SiF3I(ads) → SiF3(ads) + I(ads) on Si-terminated Mo5Si3(110) by rev-vdW-DF2 → stretched Si-I bond length in the TS geometry (bond breaking) 2.70 Å, imaginary frequency of the transition state (magnitude, rigid slab) 71 cm^-1, Q_ads^TS (Bader, net) -0.19 e, zero-point vibrational energy correction to the forward reaction barrier -0.02 eV
I elimination, SiIN(C(CH3)(NCH3))(CH3)* → SiN(C(CH3)(NCH3))(CH3)* + I*, on Ni/Si-terminated NiSi(010) (b < a < c axis convention) by rev-vdW-DF2 → stretched Si-I bond length in the TS geometry (bond breaking) 2.72 Å, imaginary frequency of the transition state (magnitude, rigid slab) 17 cm^-1, Q_ads^TS (Bader, net) -1.20 e, zero-point vibrational energy correction to the forward reaction barrier 0.00 eV
the reaction SiH2I2* → SiH2I* + I* on Si-terminated NbSi2(10-12) precovered with 13.7 Si per nm², 1.53 nm² cell by rev-vdW-DF2 (remark: the layer has a lower arrangement that the search missed) → stretched Si-I bond length in the TS geometry (bond breaking) 2.68 Å, imaginary frequency of the transition state (magnitude, rigid slab) 67 cm^-1, Q_ads^TS (Bader, net) -0.19 e, zero-point vibrational energy correction to the forward reaction barrier -0.03 eV